Calculated properties

| Crystal | System | Functional | Remark | Isotropic ⁷³Ge hyperfine constant [MHz] | ⁷³Ge axial hyperfine parameter b (defined by A∥ = a + 2b) [MHz] |
|---|---|---|---|---|---|
| Ge (germanium) | lattice vacancy neighboring fluorine in an interstitial position (V_Ge–F_i), at the measured lattice, charge -2, spin 1/2, about C1 symmetry, nucleus: Ge with 3 Ge at 2.47 to 2.54 Å and 1 F at 2.75 Å, 3.24 Å from the atom with the most spin | HSE06 | probably depends on the cell's size; sensitive to the k-mesh; the isotropic part lacks core polarization | -187 | -5.20 |
| zinc-blende Si0.5Ge0.5 | germanium vacancy (VGe), an ordered alloy, charge -3, spin 1/2, about C2v symmetry, nucleus: Ge with 4 Si at 2.41 to 2.56 Å, 2.56 Å from the atom with the most spin, mean of 2 alike | DD-PBE0 on HSE06 geometries | a lower, rearranged state exists; the state is in doubt; the isotropic part lacks core polarization | -49.1 | -3.14 |